DFT results

* LiAgC2 (space group P-6m2): HSE12 volume 16.9 Å³/atom
* Co2Pt3Ni2 (space group I4mm, no. 107), +2.4% uniaxial strain along [110]: DFT-r2SCAN (remark: doubtful: the cells may be in different spin or electronic states, so their differences needn't come from the stated change) volume 12.9 Å³/atom